We ran r2SCAN+rVV10 on In₅AtBr₄ (space group C2/m, no. 12) and found that its shortest In–Br distance is 2.97 Å and its shortest In–At distance is 3.41 Å.